Calculations on the first transition state in the aqueous cleavage of the Ti-N bond of Ti(OH)3-NHTi(OH)3 (a cluster model of the oxidised surface of a nitride of Ti) by H2O2 (keeping its O-O bond) (3 further explicit waters, etchant at 1 mol/L, a path on which the metal first binds the new group; at this point: Ti-O forms) with ωB97M-V/SMD//B3LYP-D4 yield a Wiberg bond order between the central Ti and the leaving N of 0.53, an intrinsic atomic orbital (IAO) charge on the Ti center of 1.50 e, an IAO charge q(N) of the leaving atom of -0.93 e and a Wiberg bond index of the forming Ti–O bond of 0.06. With ωB97M-V/SMD//B3LYP-D4, we obtain for the intermediate in the aqueous cleavage of the Ti-N bond of Ti(NH2)3-NHTi(NH2)3 (a cluster model of a nitrogen-rich nitride of Ti) by HF2⁻ (3 further explicit waters, etchant at 1 mol/L, a path on which the metal first binds the new group; at this point: with the bond whole and a new group other than water on the metal) a Wiberg bond order between the central Ti and the leaving N of 0.43, an intrinsic atomic orbital (IAO) charge on the Ti center of 1.33 e and an IAO charge q(N) of the leaving atom of -0.95 e. With ωB97M-V/SMD//B3LYP-D4, we obtain for the second transition state in the aqueous cleavage of the Ti-N bond of Ti(OOH)(OH)2-NHTi(OH)3 (a cluster model of titanium nitride in peroxide) by H3PO4 (3 further explicit waters, etchant at 1 mol/L, a path on which the metal first binds the new group; at this point: H transfer) a Wiberg bond order between the central Ti and the leaving N of 0.41, an intrinsic atomic orbital (IAO) charge on the Ti center of 1.37 e and an IAO charge q(N) of the leaving atom of -0.93 e. Calculations on the second transition state in the aqueous cleavage of the Ti-N bond of Ti(OOH)(OH)2-NHTi(OH)3 (a cluster model of titanium nitride in peroxide) by HCl (3 further explicit waters, etchant at 1 mol/L, its parts already together, a path on which the metal first binds the new group; at this point: Ti-N breaks) with ωB97M-V/SMD//B3LYP-D4 yield a Wiberg bond order between the central Ti and the leaving N of 0.05, an intrinsic atomic orbital (IAO) charge on the Ti center of 1.37 e and an IAO charge q(N) of the leaving atom of -0.89 e. With ωB97M-V/SMD//B3LYP-D4, we obtain for the first transition state in the aqueous cleavage of the Ti-N bond of Ti(OOH)(OH)2-NHTi(OH)3 (a cluster model of titanium nitride in peroxide) by HF2⁻ (3 further explicit waters, etchant at 1 mol/L, a path on which the metal first binds the new group; at this point: Ti-F forms and H transfer) a Wiberg bond order between the central Ti and the leaving N of 0.55, an intrinsic atomic orbital (IAO) charge on the Ti center of 1.48 e, an IAO charge q(N) of the leaving atom of -0.95 e and a Wiberg bond index of the forming Ti–F bond of 0.05. With ωB97M-V/SMD//B3LYP-D4, we obtain for the second intermediate in the aqueous cleavage of the Ti-N bond of Ti(OH)3-NHTi(OH)3 (a cluster model of the oxidised surface of a nitride of Ti) by HO2⁻ (keeping its O-O bond) (3 further explicit waters, etchant at 1 mol/L, a path on which the metal first binds the new group; at this point: with the bond whole and a new group other than water on the metal) a Wiberg bond order between the central Ti and the leaving N of 0.44, an intrinsic atomic orbital (IAO) charge on the Ti center of 1.38 e and an IAO charge q(N) of the leaving atom of -0.97 e. Calculations on the transition state in the aqueous cleavage of the Ti-N bond of Ti(NH2)3-NHTi(NH2)3 (a cluster model of a nitrogen-rich nitride of Ti) by HCl (3 further explicit waters, etchant at 1 mol/L, its parts already together, direct path with no adduct; at this point: Ti-Cl forms and Ti-N breaks) with ωB97M-V/SMD//B3LYP-D4 yield a Wiberg bond order between the central Ti and the leaving N of 0.04, an intrinsic atomic orbital (IAO) charge on the Ti center of 1.38 e and an IAO charge q(N) of the leaving atom of -0.92 e. Calculations on the intermediate in the aqueous cleavage of the Ti-N bond of Ti(OOH)(OH)2-NHTi(OH)3 (a cluster model of titanium nitride in peroxide) by H2O2 (keeping its O-O bond) (3 further explicit waters, etchant at 1 mol/L, a path on which the metal first binds the new group; at this point: with the bond whole and a new group other than water on the metal) with ωB97M-V/SMD//B3LYP-D4 yield a Wiberg bond order between the central Ti and the leaving N of 0.50, an intrinsic atomic orbital (IAO) charge on the Ti center of 1.45 e and an IAO charge q(N) of the leaving atom of -0.94 e. With ωB97M-V/SMD//B3LYP-D4, we obtain for the first transition state in the aqueous cleavage of the Ti-N bond of Ti(OH)3-NHTi(OH)3 (a cluster model of the oxidised surface of a nitride of Ti) by two HF (3 further explicit waters, etchant at 1 mol/L, its parts already together, a path on which the metal first binds the new group; at this point: Ti-F forms and H transfer) a Wiberg bond order between the central Ti and the leaving N of 0.48, an intrinsic atomic orbital (IAO) charge on the Ti center of 1.41 e, an IAO charge q(N) of the leaving atom of -0.93 e and a Wiberg bond index of the forming Ti–F bond of 0.04. With ωB97M-V/SMD//B3LYP-D4, we obtain for the first intermediate in the aqueous cleavage of the Ti-N bond of Ti(OH)3-NHTi(OH)3 (a cluster model of the oxidised surface of a nitride of Ti) by Cl⁻ (3 further explicit waters, etchant at 1 mol/L, a path on which the metal first binds the new group; at this point: with the bond whole and a new group other than water on the metal) a Wiberg bond order between the central Ti and the leaving N of 0.89, an intrinsic atomic orbital (IAO) charge on the Ti center of 1.41 e, an IAO charge q(N) of the leaving atom of -0.97 e and a WBI(Ti–Cl, new bond) of 0.32. With ωB97M-V/SMD//B3LYP-D4, we obtain for the second transition state in the aqueous cleavage of the Ti-N bond of Ti(OH)3-NHTi(OH)3 (a cluster model of the oxidised surface of a nitride of Ti) by F⁻ (3 further explicit waters, etchant at 1 mol/L, a path on which the metal first binds the new group; at this point: Ti-N breaks) a Wiberg bond order between the central Ti and the leaving N of 0.07, an intrinsic atomic orbital (IAO) charge on the Ti center of 1.46 e and an IAO charge q(N) of the leaving atom of -0.92 e. With ωB97M-V/SMD//B3LYP-D4, we obtain for the intermediate in the aqueous cleavage of the Ti-N bond of Ti(OOH)(OH)2-NHTi(OH)3 (a cluster model of titanium nitride in peroxide) by HF (3 further explicit waters, etchant at 1 mol/L, a path on which the metal first binds the new group; at this point: with the bond whole and a new group other than water on the metal) a Wiberg bond order between the central Ti and the leaving N of 0.46, an intrinsic atomic orbital (IAO) charge on the Ti center of 1.51 e, an IAO charge q(N) of the leaving atom of -0.94 e and a WBI(Ti–F, new bond) of 0.71.